Within r2SCAN+D3(BJ), the Va_Zr⁰ defect in SrZrPd2 (space group P4/mmm) (32-site supercell) is found to have a D(E) averaged from about 0.4 eV below to about 0.4 eV above E_F of 0.574 states/eV per atom. The Sn_Ti defect in Ti2AlC MAX phase (space group P6_3/mmc) (1-in-16 replacement) was studied in DFT (LDA), where its D(E) averaged from about 0.4 eV below to about 0.4 eV above E_F equals 0.396 states/eV per atom. The N_i⁰ defect in Zr3Pt2PdZn3 (space group P31m) (27-site supercell) was studied in hybrid DFT (HSE06), where its D(E) averaged from about 0.4 eV below to about 0.4 eV above E_F equals 0.470 states/eV per atom. The Sn_Zr defect in ZrTi2TaN4 (space group P2/m) (1-in-4 replacement) was studied in r2SCAN-L, where its D(E) averaged from about 0.4 eV below to about 0.4 eV above E_F equals 0.433 states/eV per atom.